Computed values

In5N2As3 (No. 44), sulfur-for-arsenic substitution (S_As) (site 1 of 2), 1/9 substitution
functional: WC
mean density of states in a window of roughly ±0.4 eV centred on E_F: 0.135 states/eV per atom

BaSrGa4O8 (No. 162), neutral gallium vacancy defect (Vac_Ga), 42-site supercell
functional: BLYP
theoretical widest gap in the density of states around E_F: 2.654 eV
theoretical HOMO-LUMO energy gap ΔE_HL: 0.000 eV

BiSF (No. 186), neutral fluorine vacancy defect (Vac_F), 24-atom simulation cell, with respect to the elemental phases
functional: r2SCAN
defect formation enthalpy ΔH_f: 4.35 eV

Sc4AuGa3 (No. 123), neutral gold-on-gallium antisite defect (Au_Ga) (site 2 of 2), 32-atom simulation cell, with respect to the elemental phases
functional: r2SCAN
remark: doubtful
defect formation enthalpy ΔH_f: -0.61 eV